Calculated properties

1. PtS7Sn2TeV in Cm: DFT (r2SCAN) density 5.004 g/cm³, mean distance to the nearest neighbour 2.440 Å, lattice constant a 12.35 Å, lattice constant b 7.731 Å, lattice constant c 6.869 Å, β of the conventional cell 122.3 °